Simulation summary

Formula & Symmetry & System & Theory & Remark & Energy of substitution [eV] \\
\hline
chalcopyrite ZnSiAs2 & I-42d & Sb substituting for Zn, 1 in 16 & SOGGA & doubtful: it includes the strain energy of another functional's geometry & 2.89 \\
Sc$_3$IrO$_6$ & R$\bar{3}$, rhombohedral & substitutional calcium on the scandium site, 1 out of 12 & DFT (r2SCAN) & - & 2.38 \\
Zr$_5$CuSb$_3$ & P6$_3$/mcm, hexagonal & substitutional lithium on the copper site, 1 out of 4 & hybrid DFT (HSE06) & - & 0.93 \\
ordered Ge$_{0.4}$Si$_{0.6}$ & I$\bar{4}$m2, tetragonal & substitutional tin on the silicon site (site 2 of 3), 1 out of 18 & PET-OMAD-S (machine-learned potential) & - & 0.42 \\
TiV$_5$W$_2$ & I4/mmm, tetragonal & substitutional tantalum on the titanium site, 1 out of 4 & rev-vdW-DF2 & doubtful: it includes the strain energy of another functional's geometry & -0.04 \\
ordered Ga$_{0.4}$Al$_{0.6}$P & I$\bar{4}$m2, tetragonal & substitutional germanium on the phosphorus site (site 1 of 3), 1 out of 25 & PBEsol+D3(BJ) & doubtful: it includes the strain energy of another functional's geometry & 2.13 \\
BaMg2AgGa & I4mm & Sr substituting for Ba, 1 in 5 & hybrid DFT (HSE06) & - & 0.06 \\
Sn$_2$TiO$_4$ & P4$_2$/mbc, tetragonal & substitutional silicon on the titanium site, 1 out of 4 & BLYP & doubtful: it includes the strain energy of another functional's geometry & 2.72 \\
TiPtSi & Pnma, orthorhombic & substitutional niobium on the titanium site, 1 out of 8 & AM05 & doubtful: it includes the strain energy of another functional's geometry & 0.56 \\
Sc$_4$AgZn$_2$In & R$\bar{3}$m, rhombohedral & substitutional magnesium on the zinc site, 1 out of 8 & DFT-PBEsol & - & 0.54 \\
CdHg4Zn3S8 & P3m1 & Mg substituting for Zn (site 3 of 3), 1 in 9 & DFT (LDA) & doubtful: it includes the strain energy of another functional's geometry & -1.16 \\
Ti$_2$InN MAX phase & - & substitutional silver on the titanium site, 1 out of 16 & DFT (r2SCAN) & - & 3.08 \\